DFT results

Calculations on CuHfSi2 (#129) (+2.4% biaxial strain in the (001) plane, other dimensions held) with r²SCAN yield a mean nearest-neighbour distance of 2.565 angstrom, a shortest Hf–X distance (X in the first shell) of 2.789 angstrom and a maximum first-shell bond length around hafnium of 3.028 angstrom.